DFT results

We ran r²SCAN+rVV10 on Br6Cu2Zr (R-3) and found that its shortest Cu–Br distance is 2.36 Å and its shortest Zr–Br distance is 2.64 Å.

When Ce2HfN4Pa (P2/m) is calculated with DFT (r2SCAN), the shortest Hf–N distance is 2.24 Å, the shortest Pa–N distance is 2.36 Å and the shortest Ce–N distance is 2.53 Å.